Calculated properties

| crystal | symmetry | theory | remark | cell volume per atom [Å3/atom] |
|---|---|---|---|---|
| LaIr2B2N | I4/mmm | SCAN+rVV10 | - | 12.5 |
| ScGe2SbS5 | Cm | r2SCAN+rVV10 | - | 22.6 |
| In3BN4 | P-43m | PBEsol+SOC | - | 12.4 |
| Ti2Ag4Ni2B | I4/mmm | r²SCAN | - | 14.8 |
| ordered Ga0.6In0.4P0.8Sb0.2 | Cm | optPBE-vdW | - | 24.9 |
| TiVC | R-3m | HSE06 | - | 11.8 |
| ordered Cs0.5K0.5MgSb0.25As0.75 | I4mm | r²SCAN | - | 30.9 |
| V3MoW | Cmcm | PET-OMAD-S (machine-learned potential) | - | 13.9 |
| Cu6MgAl | Fm-3m | HSE06 | - | 12.9 |
| SbInO3 | R3c | r²SCAN | doubtful | 15.8 |
| MgTaZn2 | Fm-3m | LDA | - | 15.3 |
| HfCdZn4 | P4/mmm | PET-MAD-S 1.6 (machine-learned potential) | - | 16.4 |